- 4-atom Mg cluster on H-covered Si(100)-(2×1), each dimer atom bearing one H, unreacted with the surface: rev-vdW-DF2 (remark: the same calculation in r2SCAN+rVV10 missed its lab check; rests on an intact structure that is metastable against reacting with the surface) energy of the heaped or upright form less the flat-lying form 0.17 eV
- Nb_6 cluster on the clean MgO(100) surface, unreacted with the surface: HSE06+D3(BJ)//r2SCAN+rVV10 (remark: the same calculation in r2SCAN+rVV10 missed its lab check) energy of the heaped or upright form less the flat-lying form -0.88 eV
- Mg_2 cluster on the clean GaAs(110) surface, unreacted with the surface: rev-vdW-DF2 (remark: the same calculation in r2SCAN+rVV10 missed its lab check) energy of the heaped or upright form less the flat-lying form 0.57 eV
- 6-atom Mg cluster on single-layer hexagonal BN, unreacted with the surface: HSE06+D3(BJ)//r2SCAN+rVV10 (remark: the same calculation in r2SCAN+rVV10 missed its lab check; a larger cell may hold a lower, longer shape) energy of the heaped or upright form less the flat-lying form -0.26 eV
- a 5-atom Re cluster on Rh(111), unreacted with the surface: PBEsol (remark: the same calculation in r2SCAN+rVV10 missed its lab check) energy of the heaped or upright form less the flat-lying form 0.32 eV
- Mg_4 on the α-cristobalite SiO₂(101) surface, surface F concentration 4.9 nm⁻², unreacted with the surface: HSE06+D3(BJ)//r2SCAN+rVV10 (remark: the same calculation in r2SCAN+rVV10 missed its lab check; the flat form may be barely stable, or a saddle; the flat form isn't level) energy of the heaped or upright form less the flat-lying form -0.48 eV
- a 6-atom In cluster on bare β-Mo2N(001), unreacted with the surface: RPBE (remark: the same calculation in r2SCAN+rVV10 missed its lab check; a larger cell may hold a lower, longer shape) energy of the heaped or upright form less the flat-lying form 0.33 eV
- Re_2 cluster on monolayer MoSe₂, unreacted with the surface: PBEsol (remark: the same calculation in r2SCAN+rVV10 missed its lab check; rests on an intact structure that is metastable against reacting with the surface; the flat form isn't level) energy of the heaped or upright form less the flat-lying form -0.51 eV
- a 5-atom Sb cluster on bare Ge(100), with buckled dimers (p(2×2)), unreacted with the surface: r2SCAN+rVV10 (remark: this method missed its lab check; may include a change of the surface itself) energy of the heaped or upright form less the flat-lying form 0.12 eV
- a 4-atom Bi cluster on Ir(111), unreacted with the surface: r2SCAN+rVV10 (remark: this method missed its lab check) energy of the heaped or upright form less the flat-lying form 3.24 eV
- Mg_4 on hydroxylated monoclinic HfO₂(1̄11), terminal OH density 2.3 nm⁻², bridging OH density 2.3 nm⁻², unreacted with the surface: r2SCAN+rVV10 (remark: this method missed its lab check; may include a change of the surface itself) energy of the heaped or upright form less the flat-lying form 0.35 eV
- Mg5 cluster on Mo(110), unreacted with the surface: RPBE (remark: the same calculation in r2SCAN+rVV10 missed its lab check) energy of the heaped or upright form less the flat-lying form 1.16 eV